First-principles data

| compound | space group | method | volume [Å³/atom] |
|---|---|---|---|
| Ba3Au4Ga4 | Immm | r2SCAN | 25.8 |
| orthorhombic GdFe2GeC | Cmcm, orthorhombic | r2SCAN | 14.4 |
| cubic Ti2ReIn | Fm-3m, cubic | r2SCAN | 16.6 |
| tetragonal Zn3CoFe8O16 | P-4m2, tetragonal | r²SCAN+U | 10.8 |